Formula	Case	Method	Remark	Result
reaction Ru(EtCp)(dmpd)* + O* → Ru(CH3C(CH)CHC(CH2)CH3)(EtCp)* + OH* on Ru(10-15)	dmpd: 2,4-dimethylpentadienyl	rev-vdW-DF2	this method puts whole depositions too far uphill	ΔE_rxn (species adsorbed separately) -1.11 eV
reaction Mo(cyclo[CCHCHCHCH])(Cp)* → Mo(Cp)* + cyclo[CCHCHCHCH]* on Mo(110)	-	r²SCAN+rVV10//rev-vdW-DF2	this method puts whole depositions too far uphill	ΔE_rxn (species adsorbed separately) 0.16 eV
amorphous SiO2 with 4.1 OH/nm²	reaction [C5H13O2Si]* + Ru(tmm)(CO)3 → [C5H13O2Si]Ru(tmm)(CO)2* + CO (Ru(tmm)(CO)3 = tricarbonyl(trimethylenemethane)ruthenium) at a full inhibitor layer of trimethoxy(propyl)silane (bound by Si(nPr)(OMe)3 + H* → SiC5H13O2* + CH4O; 2.8 per nm²), less one molecule per cell,, 1.45 nm² cell	HSE06-D3(BJ)//r²SCAN+rVV10	not checked against measurements; one patch of a glass that a learned potential made; the slab has a lower form	ΔE, separated reactants → adsorbed products 0.96 eV; ΔEr for non-interacting reactants going to non-interacting products 1.02 eV